Simulation summary

## I6 Mg2 V1 (No. 162), v<sub>I</sub><sup>0</sup>, 27-atom cell, μ<sub>i</sub> = μ<sub>i</sub>(pure element)
r2SCAN+D3(BJ) results
E<sub>form</sub>: 3.78 eV

## Ir6 Sc5 Sn1 (No. 12), B<sub>i</sub><sup>0</sup>, 24-atom cell, μ<sub>i</sub> = μ<sub>i</sub>(pure element)
OFR2 results
remark: doubtful: it includes the strain energy of another functional's geometry
E<sub>form</sub>: 1.83 eV

## Ca2 Ge1 Ir2 Si1 (No. 99), H<sub>i</sub><sup>0</sup>, 24-atom cell, μ<sub>i</sub> = μ<sub>i</sub>(pure element)
PBEsol results
E<sub>form</sub>: -0.48 eV

## Hg1 S2 Zn1 (No. 6), S<sub>Hg</sub><sup>0</sup> (site 1 of 3), 24-atom cell, μ<sub>i</sub> = μ<sub>i</sub>(pure element)
r²SCAN results
E<sub>form</sub>: 1.51 eV

## Rb3KNa2Bi2 (P3m1), neutral Li interstitial, 32-atom cell, from the pure elements
optB88-vdW results
remark: doubtful: it includes the strain energy of another functional's geometry
E<sub>form</sub>: 0.70 eV

## Co3Cu3S8 (R-3m), neutral S vacancy (next to 2 Co and 2 Cu), 28-atom cell, from the pure elements
r2SCAN+rVV10 results
E<sub>form</sub>: 1.67 eV

## Hf5Ga2Sb (Fmmm), neutral Sb-on-Ga antisite, 32-atom cell, from the pure elements
PET-MAD-S 1.6 (machine-learned potential) results
E<sub>form</sub>: -0.17 eV

## As1 Li1 (No. 14), V<sub>As</sub><sup>0</sup> (site 1 of 2), 32-atom supercell, Li-rich conditions
PBEsol results
E<sub>form</sub>: 0.17 eV

## La2 Li1 O6 Ru1 (No. 14), O<sub>i</sub><sup>0</sup>, 40-atom cell, μ<sub>i</sub> = μ<sub>i</sub>(pure element)
BLYP results
remark: not the ground state; doubtful: it includes the strain energy of another functional's geometry
E<sub>form</sub>: 2.09 eV

## Ba1 Ce1 N2 (No. 194), N<sub>i</sub><sup>0</sup>, 32-atom cell, μ<sub>i</sub> = μ<sub>i</sub>(pure element)
HSE06 results
remark: doubtful: it includes the strain energy of another functional's geometry
E<sub>form</sub>: 1.22 eV

## Ag1 La1 Ni1 Si2 (No. 129), V<sub>Ag</sub><sup>0</sup>, 30-atom cell, μ<sub>i</sub> = μ<sub>i</sub>(pure element)
N12 results
remark: doubtful: it includes the strain energy of another functional's geometry
E<sub>form</sub>: 2.18 eV

## Ba5Al6 (P-6m2), neutral Ba interstitial, 33-atom cell, Al-rich
PBEsol results
E<sub>form</sub>: 1.95 eV

## Al1 Ni2 Ti1 (No. 194), Ni<sub>Ti</sub><sup>0</sup>, 32-atom cell, μ<sub>i</sub> = μ<sub>i</sub>(pure element)
r²SCAN results
E<sub>form</sub>: 2.06 eV

## CaLaAuSn (F-43m), neutral Ca-on-Sn antisite, 32-atom cell, from the pure elements
PBEsol results
remark: doubtful
E<sub>form</sub>: 1.83 eV

## Y3Sc4N7 (Immm), neutral N vacancy (site 2 of 4), 28-atom cell, from the pure elements
PET-OMat-S (machine-learned potential) results
E<sub>form</sub>: 3.35 eV

## Se5 Sr4 Y1 (No. 87), Sr<sub>i</sub><sup>0</sup>, 30-atom cell, μ<sub>i</sub> = μ<sub>i</sub>(pure element)
HSE06 results
remark: doubtful: it includes the strain energy of another functional's geometry
E<sub>form</sub>: 5.05 eV

## AuAg14Bi (Amm2), neutral Bi-on-Ag antisite (site 5 of 7), 32-atom cell, from the pure elements
PBEsol results
E<sub>form</sub>: 0.25 eV

## Ge1 S4 Se6 Sn4 (No. 156), Se<sub>Sn</sub><sup>0</sup> (site 2 of 4), 45-atom cell, μ<sub>i</sub> = μ<sub>i</sub>(pure element)
r2SCAN+D3(BJ) results
E<sub>form</sub>: 1.84 eV

## Al2 As5 Ga6 P3 (No. 6), V<sub>As</sub><sup>0</sup> (site 1 of 5), 32-atom cell, μ<sub>i</sub> = μ<sub>i</sub>(pure element)
MACE-MPA-0 (machine-learned potential) results
E<sub>form</sub>: 2.65 eV

## Mn1 Na2 Se4 Sn1 (No. 81), Cu<sub>i</sub><sup>0</sup>, 32-atom cell, μ<sub>i</sub> = μ<sub>i</sub>(pure element)
PET-OMat-S (machine-learned potential) results
E<sub>form</sub>: 0.86 eV

## Au1 In3 Rh2 Y3 (No. 157), Au<sub>Rh</sub><sup>0</sup>, 27-atom cell, μ<sub>i</sub> = μ<sub>i</sub>(pure element)
PET-OMAD-S (machine-learned potential) results
E<sub>form</sub>: -0.33 eV

## Ag1 Hf1 S4 Y1 (No. 74), S<sub>Hf</sub><sup>0</sup>, 28-atom cell, μ<sub>i</sub> = μ<sub>i</sub>(pure element)
SevenNet-l3i5 (machine-learned potential) results
E<sub>form</sub>: 7.02 eV

## Au2Ag5Al (Pbam), neutral Ag-on-Al antisite, 32-atom cell, from the pure elements
r2SCAN+D3(BJ) results
remark: doubtful
E<sub>form</sub>: 0.35 eV

## Ag1 Al2 Ni1 (No. 123), Ni<sub>Ag</sub><sup>0</sup>, 32-atom cell, μ<sub>i</sub> = μ<sub>i</sub>(pure element)
PET-OMat-S (machine-learned potential) results
E<sub>form</sub>: -0.75 eV

## Fe1 Mn1 Si1 (No. 156), Mn<sub>Fe</sub><sup>0</sup> (next to 2 Mn and 6 Si), 36-atom cell, μ<sub>i</sub> = μ<sub>i</sub>(pure element)
optPBE-vdW results
remark: not the ground state; doubtful: it includes the strain energy of another functional's geometry
E<sub>form</sub>: 0.51 eV

## Y2Rh3Cu (R-3m), neutral Y vacancy, 24-atom cell, from the pure elements
rev-vdW-DF2 results
remark: doubtful: it includes the strain energy of another functional's geometry
E<sub>form</sub>: 2.43 eV

## Ga1 Pd2 Sr1 Zn1 (No. 119), Ga<sub>i</sub><sup>0</sup>, 25-atom cell, μ<sub>i</sub> = μ<sub>i</sub>(pure element)
MACE-MPA-0 (machine-learned potential) results
E<sub>form</sub>: 0.54 eV

## Al5 Ru8 Ti3 (No. 107), V<sub>Ru</sub><sup>0</sup> (site 1 of 4), 32-atom cell, μ<sub>i</sub> = μ<sub>i</sub>(pure element)
r²SCAN results
E<sub>form</sub>: 2.00 eV

## Al2 In2 P1 Sb3 (No. 6), Al<sub>P</sub><sup>0</sup>, 32-atom cell, μ<sub>i</sub> = μ<sub>i</sub>(pure element)
PBEsol results
remark: doubtful
E<sub>form</sub>: 1.76 eV

## Fe1 O8 Sb1 Sr4 (No. 65), V<sub>Sr</sub><sup>0</sup> (site 2 of 2), 28-atom cell, μ<sub>i</sub> = μ<sub>i</sub>(pure element)
r²SCAN results
remark: not the ground state; doubtful
E<sub>form</sub>: 6.77 eV

## Ag1 S2 Y1 (No. 12), V<sub>S</sub><sup>0</sup> (site 2 of 2), 32-atom cell, μ<sub>i</sub> = μ<sub>i</sub>(pure element)
PET-OMat-S (machine-learned potential) results
E<sub>form</sub>: 2.89 eV

## TaPt12Al3 (P4/mmm), neutral B interstitial, 32-atom cell, from the pure elements
r²SCAN results
E<sub>form</sub>: 1.49 eV